## NiCu2Al (Cm), neutral copper vacancy defect (next to 3 Al and 9 Cu), 36-atom supercell
r2SCAN+rVV10 results
near-Fermi-level density of states (DOS, window half-width ≈ 0.4 eV): 0.501 states/eV per atom

## V3Se2S2 (Cm)
SCAN results
remark: doubtful: the cells may be in different spin or electronic states, so their differences needn't come from the stated change
near-Fermi-level density of states (DOS, window half-width ≈ 0.4 eV): 0.384 states/eV per atom
spin polarization around the Fermi energy: 29.91 %
maximum spin magnetic moment on a single atom: 1.972 Bohr magnetons

## Zr3C2 (R-3m), neutral hydrogen interstitial, 35-atom supercell
HSE results
near-Fermi-level density of states (DOS, window half-width ≈ 0.4 eV): 0.399 states/eV per atom

## ZrCu5 (P6/mmm), neutral copper vacancy defect (12-fold site), 36-atom supercell
GGA-PBEsol results
near-Fermi-level density of states (DOS, window half-width ≈ 0.4 eV): 0.715 states/eV per atom